DFT (PBEsol) gives NaLiZnSe2 (P3m1, trigonal) an elastic constant C13 of 17.36 GPa, an elastic constant C33 of 54.10 GPa, an elastic constant C44 of 17.19 GPa, a Poisson's ratio (Hill average) of 0.262, a longitudinal speed of sound in a polycrystal of 3.947 km/s and a transverse speed of sound in a polycrystal of 2.243 km/s. DFT (PBEsol) predicts that ZrPt3 (I4/mmm, tetragonal) (in the unit cell of ZrAl3) has an elastic constant C13 of 105.0 GPa, an elastic constant C33 of 209.4 GPa, an elastic constant C44 of 65.39 GPa, a Poisson's ratio (Hill average) of 0.307, a longitudinal speed of sound in a polycrystal of 4.010 km/s and a transverse speed of sound in a polycrystal of 2.115 km/s. r2SCAN meta-GGA predicts that Pt4Co4Ge (I4/mmm, tetragonal) has an elastic constant C13 of 184.5 GPa, an elastic constant C33 of 296.6 GPa, an elastic constant C44 of 128.4 GPa, a largest spin moment on one atom of 1.966 μB, an orbital moment of the most magnetic element of 0.078 μB and a Poisson's ratio (Hill average) of 0.328. DFT (PBEsol) gives Fe5Si (P-3m1, trigonal) an elastic constant C13 of 132.9 GPa, an elastic constant C33 of 427.2 GPa, an elastic constant C44 of 84.09 GPa, a largest spin moment on one atom of 2.322 μB, a magnetocrystalline anisotropy (positive for an easy axis) of -0.006 meV/atom and a magnetocrystalline anisotropy per volume (positive for an easy axis) of -0.085 MJ/m³. DFT (PBEsol) gives ScTaNb (P3m1, trigonal) an elastic constant C13 of 85.58 GPa, an elastic constant C33 of 216.1 GPa, an elastic constant C44 of 40.59 GPa, a Poisson's ratio (Hill average) of 0.346, a longitudinal speed of sound in a polycrystal of 4.525 km/s and a transverse speed of sound in a polycrystal of 2.197 km/s. DFT (PBEsol) gives Sc2InTe (R-3m, rhombohedral) an elastic constant C13 of 58.91 GPa, an elastic constant C33 of 95.57 GPa, an elastic constant C44 of 56.15 GPa, a Poisson's ratio (Hill average) of 0.306, a longitudinal speed of sound in a polycrystal of 4.309 km/s and a transverse speed of sound in a polycrystal of 2.279 km/s. r2SCAN meta-GGA predicts that Fe8Li3ZnGe4 (I4/mmm, tetragonal) (remark: doubtful: it relaxed to a cell whose proportions differ from the given one's by over 8%) has an elastic constant C13 of 36.39 GPa, an elastic constant C33 of 94.98 GPa, an elastic constant C44 of 49.85 GPa, a largest spin moment on one atom of 2.823 μB and a Poisson's ratio (Hill average) of 0.323. DFT (PBEsol) predicts that KN3 (R-3m, rhombohedral) has an elastic constant C13 of 16.29 GPa, an elastic constant C33 of 50.54 GPa, an elastic constant C44 of 2.94 GPa, a Poisson's ratio (Hill average) of 0.380, a longitudinal speed of sound in a polycrystal of 3.827 km/s and a transverse speed of sound in a polycrystal of 1.682 km/s. DFT (PBEsol) predicts that LaPt2Ni (P4/mmm, tetragonal) has an elastic constant C13 of 122.4 GPa, an elastic constant C33 of 238.0 GPa, an elastic constant C44 of 59.33 GPa, a Poisson's ratio (Hill average) of 0.333, a longitudinal speed of sound in a polycrystal of 4.034 km/s and a transverse speed of sound in a polycrystal of 2.020 km/s. HSE06 hybrid DFT gives MnFePd2 (I4/mmm) (on the lattice of TiFePd2) an elastic constant C13 of 117.2 GPa, an elastic constant C33 of 195.7 GPa, an elastic constant C44 of 54.17 GPa, a largest spin moment on one atom of 4.353 μB, a Poisson's ratio (Hill average) of 0.350 and a longitudinal speed of sound in a polycrystal of 4.814 km/s. DFT (PBEsol) gives Cs2TeCl4Br2 (I4/mmm, tetragonal) an elastic constant C13 of 7.85 GPa, an elastic constant C33 of 16.44 GPa, an elastic constant C44 of 7.27 GPa, a Poisson's ratio (Hill average) of 0.262, a longitudinal speed of sound in a polycrystal of 2.221 km/s and a transverse speed of sound in a polycrystal of 1.261 km/s. r2SCAN meta-GGA predicts that Mo2FePt9 (P4/mmm, tetragonal) has an elastic constant C13 of 208.6 GPa, an elastic constant C33 of 344.7 GPa, an elastic constant C44 of 117.6 GPa, a largest spin moment on one atom of 3.610 μB, a Poisson's ratio (Hill average) of 0.344 and a longitudinal speed of sound in a polycrystal of 4.560 km/s. r2SCAN meta-GGA gives InSH (P-6m2, hexagonal) (in the unit cell of ScSH) an elastic constant C13 of 128.6 GPa, an elastic constant C33 of 277.3 GPa, an elastic constant C44 of 14.20 GPa, a Poisson's ratio (Hill average) of 0.443, a longitudinal speed of sound in a polycrystal of 5.487 km/s and a transverse speed of sound in a polycrystal of 1.758 km/s. DFT (PBEsol) predicts that SrIn (R-3m, rhombohedral) (CuPt-type input structure) has an elastic constant C13 of 19.26 GPa, an elastic constant C33 of 63.77 GPa, an elastic constant C44 of 22.54 GPa, an energy relative to the R-3m structure of 118.7 meV/atom, a Poisson's ratio (Hill average) of 0.337 and a longitudinal speed of sound in a polycrystal of 2.789 km/s. r²SCAN+D3(BJ) predicts that PAt3 (R-3, rhombohedral) has an elastic constant C13 of 3.82 GPa, an elastic constant C33 of 11.72 GPa, an elastic constant C44 of 5.69 GPa and a Poisson's ratio (Hill average) of 0.210. r²SCAN+D3(BJ) gives Ca2NiO3Br (P4/nmm, tetragonal) an elastic constant C13 of 28.50 GPa, an elastic constant C33 of 50.86 GPa, an elastic constant C44 of 26.75 GPa, a largest spin moment on one atom of 0.865 μB and a Poisson's ratio (Hill average) of 0.229. r2SCAN meta-GGA gives TaHg3 (P-6m2) (on the lattice of TaAu3) an elastic constant C13 of 170.7 GPa, an elastic constant C33 of 326.1 GPa, an elastic constant C44 of 60.27 GPa, a Poisson's ratio (Hill average) of 0.383, a longitudinal speed of sound in a polycrystal of 4.018 km/s and a transverse speed of sound in a polycrystal of 1.752 km/s. HSE06 hybrid DFT predicts that rocksaline MgWN2 has an elastic constant C13 of 92.61 GPa, an elastic constant C33 of 579.5 GPa, an elastic constant C44 of 186.9 GPa, a Poisson's ratio (Hill average) of 0.195, a longitudinal speed of sound in a polycrystal of 7.538 km/s and a transverse speed of sound in a polycrystal of 4.638 km/s. HSE06 hybrid DFT predicts that CaCu2Al (R-3m, rhombohedral) has an elastic constant C13 of 16.92 GPa, an elastic constant C33 of 77.52 GPa, an elastic constant C44 of 17.55 GPa, a Poisson's ratio (Hill average) of 0.254, a longitudinal speed of sound in a polycrystal of 4.917 km/s and a transverse speed of sound in a polycrystal of 2.823 km/s. DFT (PBEsol) predicts that CaRhO6Br (P312, trigonal) has an elastic constant C13 of 57.30 GPa, an elastic constant C33 of 116.2 GPa, an elastic constant C44 of 46.56 GPa, a Poisson's ratio (Hill average) of 0.279, a longitudinal speed of sound in a polycrystal of 6.136 km/s and a transverse speed of sound in a polycrystal of 3.399 km/s. DFT (PBEsol) gives In4Al2P3As3 (P3m1, trigonal) (in the unit cell of In4Ga2P3As3) an elastic constant C13 of 36.89 GPa, an elastic constant C33 of 126.5 GPa, an elastic constant C44 of 28.05 GPa, a Poisson's ratio (Hill average) of 0.288, a longitudinal speed of sound in a polycrystal of 4.877 km/s and a transverse speed of sound in a polycrystal of 2.659 km/s. BLYP+D3 predicts that Cs2MgGeS4 (I-42m, tetragonal) has an elastic constant C13 of 4.14 GPa, an elastic constant C33 of 86.48 GPa, an elastic constant C44 of 2.75 GPa, a Poisson's ratio (Hill average) of 0.330, a longitudinal speed of sound in a polycrystal of 3.126 km/s and a transverse speed of sound in a polycrystal of 1.575 km/s. SG4 predicts that Cs2CeI6 (P-3m1, trigonal) has an elastic constant C13 of 2.56 GPa, an elastic constant C33 of 11.65 GPa, an elastic constant C44 of 1.21 GPa, a Poisson's ratio (Hill average) of 0.312, a longitudinal speed of sound in a polycrystal of 1.557 km/s and a transverse speed of sound in a polycrystal of 0.813 km/s. vdW-DF3-opt2 gives K2BrI (P4/mmm) an elastic constant C13 of 3.19 GPa, an elastic constant C33 of 37.76 GPa, an elastic constant C44 of 4.09 GPa, a Poisson's ratio (Hill average) of 0.278, a longitudinal speed of sound in a polycrystal of 2.878 km/s and a transverse speed of sound in a polycrystal of 1.597 km/s. DFT (PBEsol) predicts that Fe6GaIn (P4/mmm, tetragonal) has an elastic constant C13 of 163.8 GPa, an elastic constant C33 of 212.0 GPa, an elastic constant C44 of 128.0 GPa, a largest spin moment on one atom of 2.434 μB and a Poisson's ratio (Hill average) of 0.330. r2SCAN meta-GGA predicts that Ga5PAs2Sb2 (I-4m2) has an elastic constant C13 of 45.43 GPa, an elastic constant C33 of 106.3 GPa, an elastic constant C44 of 51.59 GPa, a Poisson's ratio (Hill average) of 0.234, a Vickers hardness (empirical estimate) of 6.345 GPa and a longitudinal speed of sound in a polycrystal of 4.816 km/s. DFT-LDA gives MgLi2SiS4 (I-42m, tetragonal) an elastic constant C13 of 38.45 GPa, an elastic constant C33 of 54.32 GPa, an elastic constant C44 of 22.26 GPa, a Poisson's ratio (Hill average) of 0.333, a longitudinal speed of sound in a polycrystal of 5.897 km/s and a transverse speed of sound in a polycrystal of 2.948 km/s. HSE06 hybrid DFT predicts that Mo2RhNi (P4/mmm, tetragonal) has an elastic constant C13 of 195.2 GPa, an elastic constant C33 of 432.6 GPa, an elastic constant C44 of 173.1 GPa, a Poisson's ratio (Hill average) of 0.292, a longitudinal speed of sound in a polycrystal of 6.529 km/s and a transverse speed of sound in a polycrystal of 3.537 km/s. rVV10 predicts that Zr2Sn2S7Se (P3m1, trigonal) has an elastic constant C13 of 13.50 GPa, an elastic constant C33 of 37.53 GPa, an elastic constant C44 of 9.33 GPa and a Poisson's ratio (Hill average) of 0.254. r2SCAN meta-GGA gives NbMn8Ni3 (P3m1, trigonal) (remark: doubtful) an elastic constant C13 of 49.17 GPa, an elastic constant C33 of 229.8 GPa, an elastic constant C44 of 44.85 GPa, a largest spin moment on one atom of 3.048 μB, a Poisson's ratio (Hill average) of 0.197 and a longitudinal speed of sound in a polycrystal of 3.574 km/s. r2SCAN meta-GGA predicts that Zr2MnPt9 (P4/mmm) has an elastic constant C13 of 189.2 GPa, an elastic constant C33 of 326.7 GPa, an elastic constant C44 of 123.4 GPa, a largest spin moment on one atom of 4.291 μB, a Poisson's ratio (Hill average) of 0.318 and a longitudinal speed of sound in a polycrystal of 4.569 km/s. HSE06 hybrid DFT predicts that CaIn2Pb (P4/mmm, tetragonal) has an elastic constant C13 of 30.73 GPa, an elastic constant C33 of 63.63 GPa, an elastic constant C44 of 21.08 GPa, a Poisson's ratio (Hill average) of 0.301, a longitudinal speed of sound in a polycrystal of 3.011 km/s and a transverse speed of sound in a polycrystal of 1.606 km/s.